First-principles data

1. PbMgMnBr6 [No. 163]: r2SCAN+U+rVV10 centroid of the occupied Br 4p PDOS (E_VBM = 0) -1.97 eV